Computed values

crystal & space group & functional & mean Bader atomic volume of cesium [Å³] & mean Bader atomic volume of lutetium [Å³] & mean Bader atomic volume of tungsten [Å³] & mean Bader atomic volume of oxygen [Å³] \\
\hline
monoclinic CsLuO$_8$W$_2$ & P2/c & r2SCAN meta-GGA & 33.9 & 11.3 & 9.5 & 14.4 \\